First-principles data

According to hybrid DFT (HSE06), TaNi5(100) (Cmmm, No. 65) (9.0 Å thick) has a density of states within about 0.2 eV of the Fermi level of 0.422 states/eV per atom.

According to PBEsol+DMFT, SrPd2As4 (I4/mmm) has a largest lasting moment of a d shell in the paramagnet of 0.024 μB, a largest instantaneous moment of a d shell of 0.711 μB and a mass enhancement of the quasiparticles of 1.022.

At the SevenNet-0 (machine-learned potential) level, SrSO2 (Aea2, No. 41) (remark: doubtful: the cell and its end members may not have kept one structure) shows an energy of mixing from SrS3 and SrO3 in the Aea2 structure of -560.8 meV/atom.

At the PBEsol+DMFT level, the (001) surface of TiMoSi (Pnma) (16.1 Å film) shows a calculated band gap of 0.00 eV.